Calculated properties

## orthorhombic WCrB (Pnma, No. 62)
DFT (r2SCAN) results
elastic constant (C11): 575 GPa
elastic constant (C12): 262 GPa
elastic constant (C13): 197 GPa
elastic constant (C22): 540 GPa
elastic constant (C23): 206 GPa
elastic constant (C33): 582 GPa

## triclinic Fe17O18 (P-1, No. 2)
r2SCAN+U results
elastic constant (C45): 2.5 GPa
elastic constant (C46): 1.3 GPa
elastic constant (C56): 3.4 GPa

## triclinic Cs4In2S5 (P-1, No. 2)
r2SCAN+rVV10 results
elastic constant (C24): -3.5 GPa
elastic constant (C25): 0.0 GPa
elastic constant (C26): -0.1 GPa
elastic constant (C34): 3.9 GPa
elastic constant (C35): 0.8 GPa
elastic constant (C36): -2.5 GPa

## orthorhombic MoCr2C (Cmcm, No. 63)
DFT (r2SCAN) results
elastic constant (C11): 534 GPa
elastic constant (C12): 229 GPa
elastic constant (C13): 248 GPa
elastic constant (C22): 492 GPa
elastic constant (C23): 227 GPa
elastic constant (C33): 463 GPa

## triclinic C9H8Cl3NO2 (P-1, No. 2)
r2SCAN+rVV10 results
elastic constant (C45): 4.0 GPa
elastic constant (C46): -0.5 GPa
elastic constant (C56): -1.6 GPa

## hexagonal ordered Y2Sn0.5Ge0.5N (P-6m2, No. 187)
DFT (r2SCAN) results
elastic constant (C11): 176 GPa
elastic constant (C12): 57.2 GPa
elastic constant (C13): 69.0 GPa
elastic constant (C33): 200 GPa
elastic constant (C44): 67.6 GPa

## triclinic C12H12AgK5N2O22S4 (P-1, No. 2)
r2SCAN+rVV10 results
elastic constant (C44): 19.7 GPa
elastic constant (C55): 9.6 GPa
elastic constant (C66): 11.5 GPa
elastic constant (C14): 1.5 GPa
elastic constant (C15): 1.1 GPa
elastic constant (C16): -2.5 GPa

## orthorhombic Sr2Rh3 (Cmce, No. 64)
DFT (r2SCAN) results
elastic constant (C11): 119 GPa
elastic constant (C12): 58.1 GPa
elastic constant (C13): 80.5 GPa
elastic constant (C22): 94.6 GPa
elastic constant (C23): 50.9 GPa
elastic constant (C33): 117 GPa

## monoclinic Hf5ZrC6 (C2/m, No. 12)
DFT (r2SCAN) results
elastic constant (C44): 196 GPa
elastic constant (C55): 195 GPa
elastic constant (C66): 189 GPa
elastic constant (C15): -7.9 GPa
elastic constant (C25): 8.4 GPa
elastic constant (C35): 0.4 GPa

## MgH2Se2O8 (P21/c)
DFT (r2SCAN) results
elastic constant (C46): 1.7 GPa

## SrRuF6 (P-1)
DFT (r2SCAN) results
elastic constant (C44): 29.8 GPa
elastic constant (C55): 33.8 GPa
elastic constant (C66): 24.9 GPa
elastic constant (C14): 3.7 GPa
elastic constant (C15): 3.2 GPa
elastic constant (C16): 0.9 GPa

## triclinic MgFeV(P2O7)2 (P1, No. 1)
r2SCAN+U results
elastic constant (C11): 112 GPa
elastic constant (C12): 37.6 GPa
elastic constant (C13): 36.5 GPa
elastic constant (C22): 132 GPa
elastic constant (C23): 42.3 GPa
elastic constant (C33): 119 GPa

## rock-salt NaCl (Fm-3m)
DFT (r2SCAN) results
elastic constant (C11): 59.3 GPa
elastic constant (C12): 11.6 GPa
elastic constant (C44): 13.7 GPa
experiment: C11 49.4 GPa (single crystal, 298 K, adiabatic), C12 12.7 GPa (NaCl type, single crystal), C44 12.6 GPa (single crystal, 298 K, adiabatic)

## monoclinic PS (P21/c, No. 14)
r2SCAN+rVV10 results
elastic constant (C44): 6.2 GPa
elastic constant (C55): 4.1 GPa
elastic constant (C66): 3.8 GPa
elastic constant (C15): 1.1 GPa
elastic constant (C25): 0.1 GPa
elastic constant (C35): -0.8 GPa

## monoclinic La8Co4Au (C2/m, No. 12)
DFT (r2SCAN) results
elastic constant (C44): 6.7 GPa
elastic constant (C55): 20.2 GPa
elastic constant (C66): 0.4 GPa
elastic constant (C15): -0.9 GPa
elastic constant (C25): -0.7 GPa
elastic constant (C35): 11.4 GPa

## orthorhombic MgZrInAl (Pmmm, No. 47)
DFT (r2SCAN) results
elastic constant (C44): 66.1 GPa
elastic constant (C55): 71.0 GPa
elastic constant (C66): 65.4 GPa

## monoclinic Ca2Rh3O8 (C2/m, No. 12)
DFT (r2SCAN) results
elastic constant (C46): 1.5 GPa

## Ca2BiF (P21/c)
r2SCAN+rVV10 results
elastic constant (C11): 107 GPa
elastic constant (C12): 29.7 GPa
elastic constant (C13): 21.1 GPa
elastic constant (C22): 84.7 GPa
elastic constant (C23): 26.5 GPa
elastic constant (C33): 60.9 GPa

## Ba2Co(SeO3)2Cl2 (Pnnm)
r2SCAN+U results
elastic constant (C11): 82.5 GPa
elastic constant (C12): 42.9 GPa
elastic constant (C13): 32.2 GPa
elastic constant (C22): 64.2 GPa
elastic constant (C23): 41.5 GPa
elastic constant (C33): 117 GPa

## orthorhombic Sc2ZrRh (Imm2, No. 44)
DFT (r2SCAN) results
elastic constant (C11): 165 GPa
elastic constant (C12): 44.5 GPa
elastic constant (C13): 80.0 GPa
elastic constant (C22): 146 GPa
elastic constant (C23): 47.9 GPa
elastic constant (C33): 161 GPa

## orthorhombic Sr4AgGa3 (Pmm2, No. 25)
DFT (r2SCAN) results
elastic constant (C44): 18.1 GPa
elastic constant (C55): 11.9 GPa
elastic constant (C66): 19.8 GPa

## triclinic (O2)Sb(Cl2)F6 (P-1, No. 2)
r2SCAN+rVV10 results
elastic constant (C24): -4.3 GPa
elastic constant (C25): -0.2 GPa
elastic constant (C26): -0.9 GPa
elastic constant (C34): 2.9 GPa
elastic constant (C35): -2.6 GPa
elastic constant (C36): -0.7 GPa

## SrCoSbO5 (C2/c)
r2SCAN+U results
remark: elastically unstable
elastic constant (C11): 160 GPa
elastic constant (C12): 77.3 GPa
elastic constant (C13): 65.6 GPa
elastic constant (C22): 254 GPa
elastic constant (C23): 94.2 GPa
elastic constant (C33): 221 GPa

## monoclinic MnOF (C2/m, No. 12)
r2SCAN+U results
elastic constant (C44): 77.3 GPa
elastic constant (C55): 35.0 GPa
elastic constant (C66): 18.3 GPa
elastic constant (C15): 8.3 GPa
elastic constant (C25): 6.3 GPa
elastic constant (C35): -3.4 GPa